Calculated properties

r2SCAN gives YAsTe (P4/nmm) a density of 6.39 g/cm³, an energy above competing phases of 50 meV/atom, a cohesive energy of 4.40 eV/atom and a states at Fermi level of 0.33 per eV per atom. r2SCAN gives CrN (chromium nitride) (P-6m2) a density of 6.46 g/cm³, an energy above competing phases of 333 meV/atom, a cohesive energy of 4.67 eV/atom and a states at Fermi level of 0.37 per eV per atom. Experiment gives CrN (cubic, Fm-3m) a density of 6.14 g/cm³ (theoretical). Experiment gives CrN (rock-salt, Fm-3m) a cohesive energy of 5.15 eV per atom. PBE predicts that LaSrON (P2_1/c) has a density of 5.80 g/cm³, an energy above competing phases of 35 meV/atom and a cohesive energy of 5.53 eV/atom. r2SCAN gives Al5Sc4La (R-3m) (NM calculation) a density of 3.61 g/cm³, a cohesive energy of 4.20 eV/atom and a states at Fermi level of 0.368 per eV per atom.